DFT results

[PBEsol+DMFT] Ir₆Ru₂Cr (C2/m): calculated band gap = 0.00 eV
[DFT (r2SCAN)] GaCr₅V₆ (Immm): calculated band gap = 0.00 eV